Calculations on Au4TeSeS6 (P1) with PET-OMat-S (machine-learned potential) (remark: doubtful: it relaxed to a cell whose proportions differ from the given one's by over 8%) yield a volume of 27.5 Å³ per atom.

Calculations on CrO2Cl2 (P2_1) with r2SCAN+D3(BJ) yield a volume of 20.6 Å³ per atom.